formula, symmetry, theory, result
double perovskite La2CoFeO6, P21/c, r2SCAN+U, electron density-of-states effective mass 1.1 mₑ; effective conduction band density of states (300 K) 3e+19 cm^-3; CB1–CB2 separation within the CBM spin channel 0.09 eV; separation between the spin-up and spin-down conduction band minima 0.26 eV; m_h* 1.1 mₑ; hole DOS effective mass 1.4 mₑ
Rb4PuO5, "I4/m, #87", r2SCAN, electron density-of-states effective mass 17 mₑ; effective conduction band density of states (300 K) 1.8e+21 cm^-3; CB1–CB2 separation within the CBM spin channel 0.00 eV; separation between the spin-up and spin-down conduction band minima 0.35 eV; m_h* 47 mₑ; hole DOS effective mass 16 mₑ
RbOsV2O8, P-1, r2SCAN, electron density-of-states effective mass 3.8 mₑ; effective conduction band density of states (300 K) 1.8e+20 cm^-3; CB1–CB2 separation within the CBM spin channel 0.27 eV; m_h* 4.6 mₑ; hole DOS effective mass 6.4 mₑ; N_v at 300 K 4e+20 cm^-3
YTa6Cl18, "R-3, #148", r2SCAN+rVV10, electron density-of-states effective mass 12 mₑ; effective conduction band density of states (300 K) 1e+21 cm^-3; hole DOS effective mass 9.6 mₑ; N_v at 300 K 7.5e+20 cm^-3
RbK2CrF8, "P2/m, #10", r2SCAN+U, electron density-of-states effective mass 15 mₑ; effective conduction band density of states (300 K) 1.5e+21 cm^-3; CB1–CB2 separation within the CBM spin channel 0.00 eV; separation between the spin-up and spin-down conduction band minima 0.03 eV; m_h* 34 mₑ; hole DOS effective mass 17 mₑ
MgCoMn3O8, "Cm, #8", r2SCAN+U, electron density-of-states effective mass 0.92 mₑ; effective conduction band density of states (300 K) 2.2e+19 cm^-3; CB1–CB2 separation within the CBM spin channel 0.09 eV; separation between the spin-up and spin-down conduction band minima 0.74 eV; m_h* 1.7 mₑ; hole DOS effective mass 2.1 mₑ
Fr2CoCl5, I4mm, r2SCAN+U+rVV10, electron density-of-states effective mass 4.0 mₑ; effective conduction band density of states (300 K) 2e+20 cm^-3; CB1–CB2 separation within the CBM spin channel 4.77 eV; separation between the spin-up and spin-down conduction band minima 1.86 eV; m_h* 2.3 mₑ; hole DOS effective mass 1.4 mₑ
KTlOsCl6, C2, r2SCAN+rVV10, electron density-of-states effective mass 8.1 mₑ; effective conduction band density of states (300 K) 5.8e+20 cm^-3; CB1–CB2 separation within the CBM spin channel 0.04 eV; m_h* 6.3 mₑ; hole DOS effective mass 7.4 mₑ; N_v at 300 K 5.1e+20 cm^-3